Computed values

We ran LDA on the (111) surface of NiSi2 (Fm-3m) (12.4 Å film) (remark: doubtful: it includes the strain energy of another functional's geometry) and found that its γ<sub>surf</sub> is 1.27 J/m².
We ran PBE on CdHg<sub>2</sub>Zn<sub>3</sub>Se<sub>6</sub>(010) surface (Cm) (6.3 Å film) and found that its γ<sub>surf</sub> is 0.21 J/m².
We ran PBE on GaP(0001) surface (R-3m) (19.3 Å film) and found that its γ<sub>surf</sub> is 1.43 J/m². Measurements on GaP (F-43m) find a surface energy of 0.94 J/m² ((110) face, fracture energy, fracture experiments).
When TaNbCN(11-20) surface (R3m) (9.5 Å film) is calculated with PET-OMat-S (machine-learned potential), the γ<sub>surf</sub> is 2.47 J/m².
When the (110) surface of LuTiN2 (P4/mmm) (4.5 Å film) is calculated with MACE-MPA-0 (machine-learned potential), the γ<sub>surf</sub> is 1.02 J/m².
When PtIn<sub>2</sub>(111) surface (Fm-3m) (3.7 Å film) is calculated with PBE, the γ<sub>surf</sub> is 0.65 J/m².
When beta-tin-type InSb(100) surface (8.7 Å film) is calculated with PBE, the γ<sub>surf</sub> is 0.37 J/m².
When cotunnite-type BaH<sub>2</sub>(010) surface (6.2 Å film) is calculated with PBEsol, the γ<sub>surf</sub> is 0.53 J/m².
We ran SevenNet-0+D3(BJ) (machine-learned potential) on TiGeO<sub>4</sub>(010) surface (Cmmm) (9.6 Å film) and found that its γ<sub>surf</sub> is 1.21 J/m².
When the (001) surface of ZrSi2 (Cmcm) (7.3 Å film) is calculated with PBEsol, the γ<sub>surf</sub> is 1.75 J/m².
When BN(110) surface (F-43m) (3.8 Å film) is calculated with LDA, the γ<sub>surf</sub> is 3.73 J/m².
We ran WC on rock-salt CdO(110) surface (6.7 Å film) (remark: doubtful: it includes the strain energy of another functional's geometry) and found that its γ<sub>surf</sub> is 1.31 J/m². When CdO (Fm-3m) is measured, the mean surface energy is 0.5 J/m² (rough surface enthalpy from heat of dissolution of powder, heat of solution calorimetry).
When A7 Sb(0001) surface (7.4 Å film) is calculated with CHGNet 0.3.0 (machine-learned potential), the γ<sub>surf</sub> is 0.17 J/m².
We ran r2SCAN on the (0001) surface of alpha-quartz BeF2 (P3121) (8.7 Å film) and found that its γ<sub>surf</sub> is 0.95 J/m².
When PdNiGe<sub>2</sub>(100) surface (Pmn2<sub>1</sub>) (3.5 Å film) is calculated with PET-OMat-S (machine-learned potential), the γ<sub>surf</sub> is 0.93 J/m².
We ran PET-OMat-S (machine-learned potential) on Cd<sub>2</sub>Al<sub>5</sub>(100) surface (I4/mmm) (7.4 Å film) and found that its γ<sub>surf</sub> is 0.64 J/m².